Calculated properties

Q: What does r2SCAN give for Cu2AgSn6 in C2/m?
A: The N(E) within ~0.2 eV of EF is 0.371 states/eV per atom.

Task: estimate the HSE06 result for GaAl3P2Sb2 in Cm, no. 8 ((001) in-plane biaxial strain of +1%).
Answer: cell volume per atom 24.9 Å³ per atom

Q: What does r2SCAN give for TaAg in Cmme?
A: The cell volume per atom is 17.6 Å³ per atom.

Task: estimate the PBEsol result for MoCoPt2 in Pmm2, no. 25 (spin spiral with a rotation angle of 90°).
Answer: N(E) within ~0.4 eV of EF 1.034 states/eV per atom, largest on-site spin moment 1.664 μB and relative energy vs. the run started with all spins parallel 20.19 meV per Co atom

Task: estimate the PBEsol result for HfTi3O8 in Cm (-2% biaxial strain in the (100) plane).
Answer: cell volume per atom 11.9 Å³ per atom

Task: estimate the r2SCAN result for NaLaTi2O6 in P4/mmm, no. 123 ((100) in-plane biaxial strain of -2%).
Answer: cell volume per atom 11.4 Å³ per atom

Q: What does MGGAC give for MnGeO3 in Cmcm (remark: not the ground state)?
A: The largest on-site spin moment is 4.578 μB.
In experiments on MnGeO3 (orthopyroxene (enstatite type), Pbca), the ordered moment is 4.27 μB (for Mn, 4.2 K, first Mn sublattice, neutron diffraction).

Task: estimate the PBEsol result for Na2Ga2SeTe3 in Fmm2, no. 42.
Answer: me* 0.23 mₑ

Q: What does SCAN+rVV10 give for BiGaWO6 in P312, no. 149?
A: The cell volume per atom is 12.6 Å³ per atom.

Task: estimate the PBEsol result for Zr12Al5GaN6 in P-62m, no. 189.
Answer: formation energy per atom -1.24 eV atom⁻¹

Q: What does HSE06 give for ZnWN2 in P63/mmc, no. 194?
A: The elastic Debye temperature θD is 528.4 K.

Task: estimate the HSE06 result for BaTa2S6 in C2/m, no. 12 ((100) in-plane biaxial strain of +1%).
Answer: me* 0.74 mₑ

Task: estimate the optB88-vdW result for MoW3Te8 in P-1, no. 2 (remark: doubtful: it includes the strain energy of another functional's geometry).
Answer: formation energy per atom -0.09 eV atom⁻¹

Q: What does r2SCAN give for Sc2SnSb in Cmcm?
A: The unit cell dimension a is 4.239 Å, the lattice parameter b is 22.56 Å, the cell parameter along the c axis is 4.127 Å, the mass density is 5.560 g/cm³ and the mean nearest-neighbor separation is 2.892 Å.

Q: What does PET-OMat-S (machine-learned potential) give for Nd2MnReSn2 in P-4m2, no. 115?
A: The formation energy per atom is -0.23 eV atom⁻¹.

Task: estimate the HSE06 result for CePt2Al3 in P6/mmm, no. 191.
Answer: N(E) within ~0.2 eV of EF 0.510 states/eV per atom